Calculated properties

formula; symmetry; system; method; remark; result
bare monoclinic ZrO2(-111); -; reaction TiCl4 → TiCl3* + Cl* (dissociative adsorption), 1.33 nm² cell; r2SCAN+rVV10; -; "zero-point energy correction to the activation barrier from the adsorbed state 0.01 eV; zero-point energy correction to the transition-state energy relative to the separated reactants 0.04 eV; zero-point correction to the adsorption energy of the unreacted molecule 0.03 eV; ZPE(product) − ZPE(separated reactants) 0.04 eV"
gas-phase abstraction Ru(chd)(CO)3 + F → Ru(cyclo[CH2CHCHCHCHCH])(CO)3 + HF; -; chd: 1,3-cyclohexadiene; PW6B95-D3(BJ)//ωB97X-D3(BJ); the same calculation in ωB97M-V missed its lab check on transition metals' reaction enthalpies; ΔH_rxn at 298 K -203.5 kJ mol⁻¹
a Si dangling bond (backed by one Ge, one O and one Si) near the interface of HfO2/SiO2 on Si0.5Ge0.5(001) strained to Si; -; 0.4 Å into the Si0.5Ge0.5 from interface 4, the lower (001) face of Si0.5Ge0.5 against SiO2, total charge 0, reaction: Si-H + H′2 → Si-H′ + HH′; HISS; "one path at one site in one model; the same calculation in HSE06 missed its lab check"; "relative energy of the initial configuration (zero: neutral passivated defect alone + gaseous H2) -0.14 eV; energy of the activated complex (ref. charge-neutral passivated site alone and free H2) 2.33 eV"
aqueous conversion of [Y(C2O4)(OH)(H2O)5] (dodecahedral, singlet, ligand bound by 2 carboxyl O) to [Y(C2O4)(OH)(H2O)3] (trigonal prismatic, singlet, ligand bound by 2 carboxyl O); -; "balanced by liquid water; ligand, in any protonation state: oxalate"; ωB97M-V/SMD//B3LYP-D4 with no outer waters; not checked against measurements; standard ΔG at 25 °C 8.0 kJ mol⁻¹
gaseous ZnEt(OiPr); -; name: ethyl(isopropoxo)zinc; binary-encounter-Bethe (BEB) theory on G0W0 levels//ωB97X-D3(BJ); this method missed its lab check; total electron-impact ionization cross section at the peak 19.3 Å²
the reaction HI* → H* + I* on Ru(0001) precovered with 2.9 CH2CHCH2 per nm²; -; 1.02 nm² cell; RPBE//rev-vdW-DF2; -; E_TS − E(separately adsorbed products) 2.27 eV
tetragonal SrTiO3; I4/mcm; Al on Ti's site next to interstitial H, charge +1, spin 1/2, about C1 symmetry; r2SCAN on HSE06 geometries; some of the distortion may be the host's own; "combined contribution of all aluminum atoms to the net spin magnetisation -0.01 electrons; combined contribution of all hydrogen atoms to the net spin magnetisation 0.00 electrons; combined contribution of all oxygen atoms to the net spin magnetisation 1.05 electrons; combined contribution of all strontium atoms to the net spin magnetisation -0.01 electrons; combined contribution of all titanium atoms to the net spin magnetisation -0.03 electrons"
gas-phase abstraction reaction of O atoms with Si(CH3)4 to give Si(CH2)(CH3)3 and OH; -; -; ωB97M-V//ωB97X-D3(BJ); -; "Eckart tunneling correction factor for the highest transition state at 100 °C 3.9; Eckart tunneling correction factor for the highest transition state at 200 °C 2.4; Eckart tunneling correction factor for the highest transition state at 300 °C 1.9; Eckart tunneling correction factor for the highest transition state at 400 °C 1.6"
diamond(100)-(2×1) with 1 H per dimer carbon (2 per dimer); -; etch step (*C)2(*CH)CH + H2O(g) → (*C)2(*CH)C(OH) + H2(g) (H2O replacing H), simulation cell of 1.01 nm²; transition-state theory on HSE06-D3(BJ)//r2SCAN+rVV10; r2SCAN+rVV10 missed its lab check on barriers; "base-10 logarithm of the reaction rate in s⁻¹ per unoccupied site, starting from the gaseous reactant at 1 Torr and 25 °C -70.6; base-10 logarithm of the reaction rate in s⁻¹ per unoccupied site, starting from the gaseous reactant at 1 Torr and 250 °C -38.2; base-10 logarithm of the reaction rate in s⁻¹ per unoccupied site, starting from the gaseous reactant at 1 Torr and 600 °C -20.7; log10 k (k in s⁻¹, reaction from the adsorbed state, 25 °C) -64.5"
Al2O3 on GaN(0001); -; "N atom (bonded to 4 Ga at 1.94 to 2.06 Å; 2.3 Å from the defect's centre; 1.4 Å into the GaN from the interface at the Ga face (0001) of GaN) at interstitial H (charge -1; 2.7 Å into the GaN from the interface at the Ga face (0001) of GaN) in a stack"; PBEsol ΔSCF on HSE06 geometries; "atoms' shifts narrowly missed their lab check; one small model of the interface; the glass has partly ordered"; "E_B(N 1s, with defect) − E_B(N 1s, same atom without defect) -0.63 eV; ΔE_B^initial(N 1s) vs. the same atom without the defect -0.58 eV; contribution of final-state screening to the nitrogen 1s XPS shift compared with the same atom without the defect -0.05 eV"
wurtzite GaN; P63mc; Tc on Ga's site, charge 0; DFT (r2SCAN); -; Bader atomic charge at a single Ga site (distance to defect centre: 5.0 Å) 1.61 e
first transition state in the aqueous cleavage of the Sn-O bond of Sn(CH3)(OH)2-OSn(OH)2CH3 (a cluster model of a tin-oxo resist) by HO2⁻ (keeping its O-O bond); -; "3 further explicit waters, etchant at 1 mol/L, a path on which the metal first binds the new group; at this point: Sn-O forms and 2 H transfers"; ωB97M-V/SMD//B3LYP-D4; -; "Sn-O Wiberg bond order (bond to the leaving group) 0.41; intrinsic atomic orbital partial charge on the central tin atom 1.81 e; q_IAO(leaving O) -0.88 e; WBI of the forming Sn–O bond 0.24"
reaction Rh(CH2CHCHCH2)(Cp)* + H* → Rh(CH2CHCHCH2)* + CpH* on Rh(111) precovered with 12.7 H per nm²; -; in-plane cell area 1.57 nm²; optB88-vdW//rev-vdW-DF2; "the same calculation in rev-vdW-DF2 missed its lab check on clean surfaces' barriers; an adsorbate's ring lies on the surface, and has nearly left its metal; an adsorbed state may be short-lived; the barrier may be too low, as DFT didn't follow the whole path"; activation energy E_a (reference: reactants adsorbed separately) 0.74 eV
O vacancy plus N close to the interface between SiO2 and a polar face of GaN; -; 0.7 Å from the Ga-face GaN (0001) interface (interface 1) into the amorphous SiO2; hybrid DFT (HSE06); "one site in one model; this method missed its lab check"; isotropic 14N hyperfine parameter at the most spin-polarized atom in charge state 0 29.1 MHz
interstitial H in amorphous Al-Sn-Zn oxide (Al:Sn:Zn = 1:2:4); -; charge +1, as a hydroxyl whose O is bonded to Zn at 2.02 Å, Zn at 2.07 Å, Zn at 2.11 Å, with the next O 1.59 Å from H; DFT (r2SCAN); "a learned potential made the glass; this method's wavenumbers just missed their lab check"; "harmonic vibrational frequency of the O-H stretch 2984 1/cm; d(O–H) 1.002 angstrom; Bader charge of H 0.62 e"
α-quartz O2Si; #154; gallium on the silicon site paired with a lithium interstitial defect, ground-state structure at each charge state q; HSEsol; "the supercell may bias an open shell's anisotropy; not checked against measurements"; "P_min (q = +1, E_F at VBM), lowest principal value of the elastic dipole tensor P_ij (P > 0 for expansion) -1.6 eV; median eigenvalue of P_ij for q = +1 and E_F = E_v (positive = lattice expansion) 3.3 eV; highest principal component of the elastic dipole tensor, P_max (charge state +1, Fermi level at the valence band maximum, positive for expansion of the host) 5.3 eV"
amorphous phase of In-Ga-Zn-O with 1:2:1 cation stoichiometry; -; "O atom (neighbours Ga at 1.83 Å (which has 3 O), Ga at 1.88 Å (4 O), Ga at 2.00 Å (5 O); 2.79 Å from the defect) at an O vacancy (charge +1; the missing O was bonded to 3 Ga; nearest metals Ga at 1.8 Å, Ga at 1.9 Å, Ga at 2.2 Å, Zn at 2.8 Å and Ga at 3.5 Å)"; DFT (r2SCAN); "not checked against measurements; a learned potential made the glass; this form is never the stable one in HSE06"; "contact hyperfine parameter for O-17 -53.7 MHz; smallest-magnitude principal value of the ¹⁷O hyperfine tensor -41.5 MHz; principal ¹⁷O hyperfine coupling constant of intermediate magnitude -42.0 MHz; oxygen-17 principal hyperfine parameter A of largest magnitude -77.5 MHz"
heavily As-doped γ-InSe (R3m), [As] = 1.1×10²¹ cm⁻³ (6.25% of Se sites); -; bulk vdW solid, neutral dopant array, 3-fold In-coordinated site in the lower half of the layer (z), undoped-host lattice parameters from r2SCAN+rVV10, site point group 3m, SOC off; r2SCAN on r2SCAN+rVV10 geometries; "the same calculation in HSE06 missed its lab check; another form is close in energy, and other methods may prefer it"; optical band gap widening 0.626 eV
chlorine substituting for oxygen in amorphous indium gallium zinc oxide (In:Ga:Zn = 3:1:1); -; threefold O site in the pristine host, with Ga at 1.83 Å and In at 2.07 and 2.20 Å; hybrid DFT (HSE06); "a learned potential made the glass; not checked against measurements; one site in one model; one of its charges may have a lower form; includes a lasting rearrangement of the glass"; transition level (−/+) below E_c -1.41 eV
aqueous conversion of [Sn(C6H5O7)(OH)2(H2O)]⁻ (octahedral, singlet, ligand bound by 1 alcohol O and 2 carboxyl O, protonated at carboxyl O) to [Sn(C6H6O7)(OH)3(H2O)]⁻ (octahedral, singlet, ligand bound by 1 alcohol O and 1 carboxyl O, protonated at carboxyl O ×2); -; "balanced by liquid water; ligand, in any protonation state: citrate"; ωB97M-V/SMD//B3LYP-D4 with no outer waters; not checked against measurements; standard ΔG at 25 °C 31.6 kJ mol⁻¹
wurtzite AlN; P63mc; B on Al's site next to interstitial N, charge +2, spin 1/2, about Cs symmetry, nucleus: N with 1 B at 1.47 Å and 3 Al at 1.91 to 2.05 Å, 2.38 Å from the atom with the most spin, mean of 2 alike; hybrid DFT (HSE06); -; "isotropic hyperfine parameter A_iso of ¹⁴N 5.62 MHz; dipolar hyperfine coupling T of ¹⁴N (A∥ = A_iso + 2T) 1.74 MHz; ¹⁴N quadrupole coupling constant e²qQ/h -1.49 MHz; η_EFG 0.65; net unpaired spin inside the atomic Voronoi polyhedron 0.029 electrons; spin-up minus spin-down s occupation in the atom's PAW sphere 0.002 electrons"
bixbyite In2O3; -; carbon on the oxygen site, N↑ − N↓ equivalent to 0 μB at q = +6 and 1 μB at q = +5; hybrid DFT (HSE06); "it has rearranged away from the named sites; one charge is never the lowest (negative U); an unsure charge correction; such energies were too low in their lab check"; vertical excitation energy from the defect level to the CBM, initial charge state +5 1.74 eV
Al8As7Sb; #216; magnesium interstitial defect, alloy with ordered site occupancies, growth conditions best suited to forming the defect, μ_Mg − μ_Mg(elemental) = -0.5 eV; r2SCAN with HSE06 band edges; "a lower state may be missing; not checked against measurements"; "ΔE_f(q = +2) with the Fermi energy at the VBM -0.17 eV; defect formation energy at mid-gap 1.49 eV"
tantalum boride Ta3B4; #71; -; hybrid DFT (HSE06); not checked against measurements; "ballistic-limit conductance per cross-sectional area, current crossing the (001) plane 0.603 ×10¹⁵ S/m²; ballistic-limit conductance per cross-sectional area, current crossing the (100) plane 0.796 ×10¹⁵ S/m²; ballistic-limit conductance per cross-sectional area, current crossing the (010) plane 0.700 ×10¹⁵ S/m²; ballistic-limit conductance per cross-sectional area, current crossing the (110) plane 0.714 ×10¹⁵ S/m²; ballistic-limit conductance per cross-sectional area, current crossing the (101) plane 0.789 ×10¹⁵ S/m²; ballistic-limit conductance per cross-sectional area, current crossing the (011) plane 0.695 ×10¹⁵ S/m²"